rock salt magnesia, Cr_Mg center, charge state +1, 3 unpaired electrons, free-carrier scattering neglected, defect concentration 1 × 10²⁰ cm⁻³ by PBEsol (partly with r2SCAN force constants) + T-matrix and Boltzmann transport (remark: the same calculation in r2SCAN missed its lab check on dopants that give free carriers; the defect's scattering is probably a little low; leaves out scattering by the defect's spin or reorientation) → lattice thermal conductivity at 300 K (free paths limited by boundaries to 20 nm) 18.5 W/(m K), lattice thermal conductivity at 300 K (free paths limited by boundaries to 100 nm) 29.9 W/(m K), lattice thermal conductivity at 300 K (free paths limited by boundaries to 1000 nm) 40.2 W/(m K)
[Ru(C2H4NO2)(H2O)4]²⁺(aq), octahedral, doublet, ligand bound by 1 O on N and 1 carbonyl O, protonated at amide N; ligand, in any protonation state: acetohydroxamate by ωB97M-V/SMD//B3LYP-D4 with no outer waters → intrinsic atomic orbital charge on Ru 1.34 e, intrinsic atomic orbital charge on the acetohydroxamate ligand -0.21 e, mean intrinsic atomic orbital charge per water ligand 0.22 e, intrinsic atomic orbital charge on the most positive H 0.452 e, spin population on Ru 0.81